Computed values

According to r2SCAN with semicore states, an In atom (bonded to 4 O at 2.02 to 2.13 Å) in amorphous InGaZnO4 quenched at 270 K/ps (defect-free, melt-quenched sample 1) (remark: such values missed their lab check, which had only other elements; a learned potential made the glass) has a quadrupole coupling C_Q of ¹¹⁵In of -222 MHz. At the r2SCAN level, an In atom (bonded to 4 O and 1 H; to 5 O without the defect; 2.02 Å from the defect) at interstitial H (charge -1; as H on metal; nearest metals In at 1.8 Å, In at 2.0 Å, Ga at 2.8 Å, Zn at 3.3 Å and Zn at 3.4 Å) in amorphous InGaZnO_x (In/Ga/Zn molar ratio 4/2/3) (remark: such values missed their lab check, which had only other elements; a learned potential made the glass; usually not the lowest form at this charge; includes a lasting rearrangement of the glass) shows a quadrupole coupling C_Q of ¹¹⁵In of -118 MHz and a field-gradient asymmetry η of 0.50.